DFT results

BeAg2SiSe4 (I-4), Co substituting for Ag (site 1 of 2), 1 in 10 / PET-OMat-S+D3(BJ) (machine-learned potential) / substitution energy: 0.84 eV